DFT results

Calculations on ordered Rb1.5Na0.5Se [Ibam, No. 72] with r2SCAN+rVV10 yield a cell volume per atom of 35.7 Å³/atom.
Calculations on La6CrO12 [R-3, No. 148] with r2SCAN yield a ΔE(VB1–VB2) of 0.01 eV.
With r2SCAN, we obtain for Mg2Pd3Sn [R-3m, No. 166] a R at λ = 450 nm of 53 %, a R at λ = 550 nm of 66 %, a R at λ = 633 nm of 66 % and a R at λ = 650 nm of 66 %.
Calculations on Y4Au3Ga [Pmm2, No. 25] with r2SCAN yield a Bader volume averaged over Y sites of 16.5 Å^3, a Bader volume averaged over Au sites of 32.0 Å^3 and a Bader volume averaged over Ga sites of 28.7 Å^3.